Simulation summary

Crystal; Space group; System; observed; Functional; Theoretical band gap [eV]
monoclinic Sr₃Tl₂As₄; C2/m, monoclinic; -; -; HSE06 hybrid DFT; 0.00
tetragonal Ga₂S₂Te; I4₁md, tetragonal; -; -; HSE06 hybrid DFT; 3.04
stannite-type Cu₂ZnGeTe₄; -; -1.5% axial strain in the [100] direction; -; HISS; 0.76
orthorhombic V₂H; C222, orthorhombic; -; VH0.5 (alloy): band gap 0 eV (a metal, no gap); DFT-LDA; 0.00
antifluorite Rb₂O; Fm-3m, cubic; -; -; HSE06 hybrid DFT; 2.79
rhombohedral CsAuBr₆; R-3, rhombohedral; -; -; HSE06 hybrid DFT; 1.52
monoclinic H₂SO₄; C2/c, monoclinic; -; -; DD-r²SCANH; 11.34
Heusler NbCo2Al; Fm-3m; +1.5% shear strain between [001] and [110]; -; r2SCAN meta-GGA; 0.00
orthorhombic HgPb₂Sn₂Te₅; Imm2, orthorhombic; -; -; HSE12; 0.00
orthorhombic Li₃BrCl₂; Imm2, orthorhombic; -; -; evGW0@r²SCAN; 8.36
hexagonal W₂RuN; P-6m2, hexagonal; -; -; HSEsol; 0.00
triclinic C₂ClNO; P-1, triclinic; at 6 GPa; -; vdW-DF-cx; 2.23
rhombohedral Sc₂PbTiO₆; R3, rhombohedral; (0001) biaxial strain, ε∥ = +3.6%, ε⊥ = 0; -; DD-r²SCANH; 4.19
La3Bi6SbAs2; C2/m; +1% biaxial strain in the (010) plane, other dimensions held; -; r²SCAN+SOC; 0.00
Na5NCl2; R-3m; -; -; LC-ωPBE; 5.34
AuGaSe2; C2; on the lattice of AuInSe2; -; GW (G0W0 from HSE06); 1.27